Q: What does r²SCAN+rVV10 give for InAl3As2Sb2 (R3m, rhombohedral)?
A: The electron effective mass is 0.09 mₑ.

Q: What does r²SCAN+D4 give for CdAsS2Br (C2/m, monoclinic)?
A: The electron effective mass is 0.39 mₑ.